Computed values

| Compound | Space group | System | Functional | Remark | Result | experiment |
|---|---|---|---|---|---|---|
| Sn<sub>2</sub>SSe<sub>2</sub>Te | No. 156 | neutral tellurium-on-selenium antisite (Te<sub>Se</sub>) (site 2 of 2), 24-atom cell | PBE+D3(BJ) | - | density of states within about 0.4 eV of the Fermi level 0.277 states/eV per atom | - |
| PbGeO<sub>3</sub> | No. 12 | neutral oxygen monovacancy (V<sub>O</sub>) (next to 2 Ge), 30-atom cell | r²SCAN | - | calculated widest gap near the Fermi level 0.656 eV; calculated gap between filled and empty levels 0.492 eV | PbGeO3 (phase not stated): optical gap 3.94 eV (powder, nanostructure, flower-like microstructures of nanorods 100-300 nm wide, optical absorption edge) |
| WV2MoO10 | P-4 | sheet, 2 layers | vdW-DF-C09 | - | largest spin moment on one atom 0.864 μB | - |
| BaPbO<sub>3</sub> | No. 74 | oxygen-site nitrogen (N<sub>O</sub>) (4-fold site), 8.33% N | RPBE | doubtful: the moment doesn't fit the electron count, so bands are partly filled on this k-mesh | net spin moment of the cell 1.208 μB; largest spin moment on one atom 0.869 μB | - |
| ZrWC | No. 156 | - | GGA-PBE | - | volume 15 Å³/atom | - |
| PtPd3SiGe3 | Pm | neutral Ge interstitial, 32-atom cell, from the pure elements | r²SCAN | doubtful: it includes the strain energy of another functional's geometry | formation energy 2.8 eV | - |
| ordered Sn<sub>1.5</sub>Ge<sub>1.5</sub>N<sub>4</sub> | No. 166 | germanium-site aluminum (Al<sub>Ge</sub>) (4-fold site), 1 in 6 | GGA-PBEsol | - | lattice constant a 6.118 Å; lattice constant c 15.01 Å; mean distance from the doped site to its 4 nearest neighbours 1.944 Å; change in volume per atom 0.216 % | - |
| ordered Ge<sub>0.5</sub>Si<sub>0.5</sub>O<sub>2</sub> | No. 14 | - | HSE06@PBE | - | calculated smallest direct gap 4.556 eV | - |